We ran transition-state theory on optB88-vdW//r²SCAN+rVV10 (no better than guessing on published processes) on the initial uptake of bis(ethylcyclopentadienyl)ruthenium after the inhibitor butanethiol (100 Pa; a full layer wherever it stays) on wurtzite CoO(0001) with 5.7 bridging OH per nm² (a model of cobalt's native oxide) versus methylated amorphous SiO2 (a model of SiOCH), with 2.8 Si-CH3 and 1.4 OH per nm² (P_prec = 10 Pa) (remark: r2SCAN+rVV10 missed its lab check on sticking probabilities; first steps on ideal surfaces, not a film's selectivity; one patch of a glass that a learned potential made; the limits are for a further step that takes 1 s or no time; the slab may have a lower form; this approach missed its lab check on selectivity; this method nearly closes the oxide's gap; uptake on SiOCH may be too high; uptake on oxidised Co may be too low) and found that its lower-bound estimate of the decadic logarithm of the uptake-rate ratio of oxidised Co to SiOCH at 150 °C is -62.7 and its log10 of the oxidized-Co/SiOCH uptake rate ratio, upper limit, at 150 °C is -59.0.